Simulation summary

Crystal & Space group & Case & Functional & Remark & Result \\
\hline
SiO2 & Ama2 & - & GGA-PBEsol & - & directionally averaged hole effective mass (harmonic mean) 4.105 m_0 \\
rhombohedral MgBaC$_2$O$_6$ & No. 167 & - & r²SCAN & doubtful: it includes the strain energy of another functional's geometry & ΔE (vs. R$\bar{3}$m phase) -0.85 meV atom⁻¹ \\
trigonal Zn$_2$CdMgO$_4$ & No. 156 & +2.25% equibiaxial strain in (11$\bar{2}$0), other strain components zero & SevenNet-l3i5 (machine-learned potential) & - & strain energy 10.56 meV atom⁻¹; mean in-plane stress σ$_∥$ (positive = tensile) 5.391 GPa \\
rhombohedral CoPdOS & No. 160 & -2.4% [0001] uniaxial strain & AM05 & doubtful & D(E) averaged from about 0.2 eV below to about 0.2 eV above E$_F$ 0.363 states/eV per atom \\